{"formula": "gas-phase dissociative electron attachment e⁻ + RuCpCl(CO)2 → RuCl(CO)2 + Cp⁻", "xc": "r2SCAN-D4//ωB97X-D3(BJ)", "remark": "not checked against measurements", "thermochemical threshold energy at 0 K [eV]": 1.54}
{"formula": "the gas-phase dissociative electron attachment e⁻ + Bi(vinyl) → Bi + C2H3⁻", "xc": "ωB97M-V//ωB97X-D3(BJ)", "remark": "not checked against measurements", "thermochemical threshold energy at 0 K [eV]": 1.49}